HSE06 on r²SCAN+rVV10 geometries run on P21/c ZrO2 with 6.25% of the cations replaced by Pr, charge-balanced by O vacancies at 1.56% site concentration, stress-free, one quasi-random Zr30Pr2O63 cell (remark: not checked against measurements; 4f levels left out) finished: calculated energy band gap (counting any defect levels) = 4.95 eV
r²SCAN-D4//ωB97X-D3(BJ) run on intermediate of the gas-phase abstraction RhCl3 + GeH3 → RhCl2 + GeH3Cl, doublet, with both the old and the new bonds (remark: not checked against measurements; a ground state's spin is unsure) finished: H(298 K) − ΣH(free reactants, 298 K) = -218.5 kJ mol⁻¹
HSE06-D3(BJ) on r²SCAN+rVV10 geometries run on one F atom on free-standing graphene with a single C vacancy whose 3 rim atoms are replaced by N (remark: r2SCAN+rVV10 missed the one such barrier measured; the atom probably desorbs more easily than it passes; partly strain, at r2SCAN+rVV10's lattice constant) finished: activation barrier for migration from the landing site through the 2D layer = 3.96 eV, penetration barrier with respect to the deepest adsorption minimum = 3.97 eV
RPBE ΔSCF on r²SCAN+rVV10 geometries run on clean C54-TiSi2(001), surface Si atom (bonded to 2 Si and 4 Ti, and to S of the adsorbate; 0.1 Å below the adsorbate-free surface's top heavy atom) beside adsorbed atomic S, coverage 0.64 per nm² (remark: its lab check passed, but had no case like this; the thin slab distorts; the surface is metastable, as it has a lower form) finished: Si 2p3/2 core-level binding energy relative to EF (calibrated against one experimental peak) = 99.69 eV, ΔEB(Si 2p3/2) relative to the substrate line = 0.61 eV
ωB97M-V//r²SCAN+rVV10 run on SiH(NMe2)3 adsorbed on Si0.5Ge0.5(100), with OH on each dimer's Si and H on its Ge, on alternate sides of the row, coverage 0.82 per nm², intact (remark: not checked against measurements; one random arrangement of the alloy) finished: adsorption energy, defined as E(adsorbate/surface) − E(surface) − E(free adsorbate) = -0.89 eV
r²SCAN+rVV10 run on tetragonal P4mm BaTiO3(001) ferroelectric capacitor with Pt(001) electrodes under short-circuit boundary conditions, 17 cation planes thick, ending in BaO, fcc Pt strained to fit the film, abrupt single-domain model, with Sr in place of all the outermost cations at its top interface (remark: not checked against measurements) finished: difference in electron barrier height averaged over both contacts (upward minus downward polarisation) = -0.40 eV, Eup − E_down per unit area = 0.41 J/m^2, first-order estimate of the voltage applied to the top electrode for equal stability of both polarities = -0.58 V
HISS run on In_Hf point defect close to the interface of amorphous HfO2 on amorphous In3GaZn2O8, 5.6 Å into the amorphous HfO2 from interface 2, at a site bonded to 6 O (remark: one site in one model; involves a charge at which the stack's own anions bond to each other; the same calculation in HSE06 missed its lab check) finished: effective correlation energy U_eff at charge state 0 = -0.24 eV
rev-vdW-DF2 run on Ge(111), with one H on each top Ge atom, band of the Ge-H stretch of GeH bonded to three Ge (4 modes per cell) at the reacting site after the step Ge-H* + Hf(NMe2)4 → Ge-Hf(NMe2)3* + HNMe2, 1.2 nm² cell (remark: the product may have lower forms) finished: harmonic band position averaged over modes with intensities as weights = 1931 1/cm
DFT (r2SCAN) run on zinc blende SiC, H–H complex (H_i–H_i), 3C polytype, charge 0, Cs symmetry, atom: the defect's H nearest to Si, with 1 Si as neighbours finished: on-site force constant along the stiffest axis (all other atoms fixed) = 18.5 eV/Å², second-largest eigenvalue of the single-atom Hessian (all other atoms frozen) = 6.96 eV/Å², on-site force constant along the softest direction (all other atoms fixed) = 6.89 eV/Å², decrease in harmonic zero-point energy on replacing hydrogen with deuterium = 89 meV
RPBE-D3//r²SCAN+rVV10 run on WF6 adsorbed on GaN(10-10) with one OH on each top Ga and one H on each top N, coverage 1.01 per nm², intact (remark: not checked against measurements; at best metastable, as a reacted form is lower in r2SCAN+rVV10; a bond of the surface opens) finished: adsorption energy, defined as E(adsorbate/surface) − E(surface) − E(free adsorbate) = -0.73 eV
optB88-vdW//rev-vdW-DF2 run on atomic Cl adsorbed on Co/Si-terminated CoSi(100) precovered with 1.9 (EtCp) per nm², 1.56 nm² cell (remark: the same calculation in rev-vdW-DF2 missed its lab check on clean surfaces) finished: energy of adsorption (negative = exothermic) = -3.60 eV
G0W0@ωB97X-D3(BJ)//ωB97X-D3(BJ) run on gaseous CF2I2, name: difluorodiiodomethane finished: ionisation energy of occupied level 1, counted from the highest, degenerate levels grouped = 9.9 eV, ionisation energy of occupied level 2, counted from the highest, degenerate levels grouped = 10.3 eV, ionisation energy of occupied level 3, counted from the highest, degenerate levels grouped = 10.8 eV, ionisation energy of occupied level 4, counted from the highest, degenerate levels grouped = 11.0 eV, ionisation energy of occupied level 5, counted from the highest, degenerate levels grouped = 11.9 eV, ionisation energy of occupied level 6, counted from the highest, degenerate levels grouped = 14.7 eV
DFT (r2SCAN) run on amorphous InGaZnO_x (In/Ga/Zn molar ratio 10/1/1), O atom (bonded to 4 In; 3.78 Å from the defect) at interstitial H (charge -1; as a hydroxyl; nearest metals In at 2.6 Å, In at 2.6 Å, In at 2.8 Å, In at 2.9 Å and Zn at 2.9 Å) (remark: such values missed their lab check; a learned potential made the glass; metals trap two of the electrons, and in HSE06 such forms are almost never as stable as charge +1; includes a lasting rearrangement of the glass) finished: nuclear quadrupole coupling constant C_Q of ¹⁷O = -2.01 MHz, electric-field-gradient (EFG) asymmetry η = 0.85
DLPNO-CCSD(T)/CBS//B3LYP-D4 plus ωB97M-V/SMD solvation run on aqueous-phase reaction between HOCl and Si(SiH3)4 forming HCl and Si(SiH3)3(OSiH3), undissociated molecules at 1 mol/L in pure water, no explicit solvent (remark: checked against only a few measurements) finished: ΔG_rxn at 25 °C = -381.2 kJ mol⁻¹
harmonic transition-state theory on rev-vdW-DF2 run on reaction Ni(tmeda)Cl2* → Ni(tmeda)Cl* + Cl* on Ni/Si-terminated NiSi(010) (axes b < a < c), tmeda: tetramethylethylenediamine (remark: this method missed its lab check on barriers; the barrier may be too low, as DFT didn't follow the whole path; it probably has a faster way to split) finished: log10 of the forward rate constant in s⁻¹ at 200 °C = 10.9, log10 of the forward rate constant in s⁻¹ at 300 °C = 11.2, log10 of the forward rate constant in s⁻¹ at 400 °C = 11.4, lg(k_rev/s⁻¹) at 300 °C, site-normalised, unit coverages = 4.4, log10 of the probability of reaction per surface impingement from the gas at 300 °C = 0.0
r²SCAN ΔSCF on r²SCAN+rVV10 geometries run on TiO2(001) (anatase, hydroxylated, terminal OH at 4.7 nm⁻²), C atom (in C12H21O2Ti; bonded to 3 H and O; one of 2 alike) of the adsorbed product of the step O-H* + Ti(C5Me5)(OMe)3 → O-Ti(C5Me5)(OMe)2* + MeOH, coverage 0.78 per nm² (remark: not checked against measurements; the real surface's full reconstruction is left out; the product may have lower forms) finished: core-level C 1s binding-energy shift (relative to C bonded to 3 H and O in gaseous Ti(C5Me5)(OMe)3) = 0.00 eV, initial-state part of the C 1s shift (relative to C bonded to 3 H and O in gaseous Ti(C5Me5)(OMe)3) = 0.95 eV, final-state (screening) part of the C 1s shift (relative to C bonded to 3 H and O in gaseous Ti(C5Me5)(OMe)3) = -0.95 eV
r²SCAN molecular dynamics run on monolayer hexagonal BN (h-BN), freestanding, recoil ejection of N from the surface, kick 25° from the outward normal at a random open azimuth to the N atom, which has 3 N-B bonds to the surface and is outermost, 4.06 nm² cell at 0 K finished: recoil energy threshold = 20.2 eV, recoil threshold energy normalised by the frozen-atom removal energy = 1.53
rev-vdW-DF2 run on bare w-ZnO(10-10), ordered monolayer of the sulfonic acid C10H5F17O3S (R-SO3H → RSO3* + H*, R = 1H,1H,2H,2H-perfluorodecyl, H* on a surface anion), 2.98 molecules per nm², 1 per cell (remark: this kind of calculation missed its lab check) finished: coating thickness t (highest atom of the surface before coating to highest atom of the monolayer, H ignored) = 13.5 Å
HISS run on w-AlN, Ir atom occupying an Al lattice site (Ir_Al), net spin 3 μB at charge -1 and 2 μB at charge -2 (remark: such values missed their lab check) finished: ΔE_rel at q = -1, initial geometry q = -2 = 1.05 eV, Huang–Rhys factor S for relaxation in charge state -1 from the geometry of charge state -2 = 57, energy of the effective phonon mode at charge -1, 1D configuration coordinate for the -1/-2 transition = 15 meV, ΔE_rel at q = -2, initial geometry q = -1 = 0.89 eV, Huang–Rhys factor S for relaxation in charge state -2 from the geometry of charge state -1 = 39, energy of the effective phonon mode at charge -2, 1D configuration coordinate for the -1/-2 transition = 19 meV
harmonic transition-state theory on RPBE//rev-vdW-DF2 run on decomposition of H2O2* to OOH* + H* over Rh(111) in the presence of coadsorbed cyclopentadienyl (Cp) at 1.9 nm⁻², 1.57 nm² cell (remark: may be too fast, as any rise to the separated fragments isn't counted; a reactant or product has no intact minimum; further bonds break past the saddle) finished: log10 of the forward rate constant in s⁻¹ at 200 °C = 8.2, log10 of the forward rate constant in s⁻¹ at 300 °C = 9.0, log10 of the forward rate constant in s⁻¹ at 400 °C = 9.6
ωB97M-V//ωB97X-D3(BJ) run on gas-phase formation of MoO(OOH)F3 and HF from MoOF4 and H2O2 by protonolysis (remark: this method missed its lab check on activation energies) finished: activation enthalpy ΔH‡ at 298 K for the singlet pathway from isolated reactants = 30.2 kJ mol⁻¹
r²SCAN+rVV10 run on Si(110), with one H on each top Si atom, etch step (*Si)(*SiH)SiBr2 + Br(g) → (*SiH)SiBr3 + *Si• (Br• breaking the Si-Si back bond; once the site has reacted with 1 HBr), 1.25 nm² cell (remark: without the halogen atom's spin-orbit coupling) finished: zero-point correction to ΔEr, infinitely separated reactants to product = 0.03 eV
r²SCAN+rVV10 run on column-ordered wurtzite AlN with dopants occupying complete c-axis columns (Mg on 12.5% and Hf on 12.5% of all cation sites), stress-free, Al36Mg6Hf6N48 cell, uniform polarization reversal through the layered hexagonal structure finished: transition-state cell volume normalised by the number of cation sites = 21.05 Å3, c/a at the transition state = 1.276, calculated energy band gap (at the transition state) = 2.64 eV
PBEsol ΔSCF on r²SCAN geometries run on monoclinic ZrO2, Si–Cl complex (Si_Zr–Cl_O), charge +1, on the O site with 3 Zr at 2.05 to 2.16 Å, atom: Cl with 1 Si at 2.32 Å, 2 Zr at 2.52 to 2.54 Å and 7 O at 2.71 to 2.96 Å, part of the defect (remark: such values missed their lab check, which had only other elements) finished: Cl 2p XPS chemical shift vs. Cl on the O site (q = +1) = -0.26 eV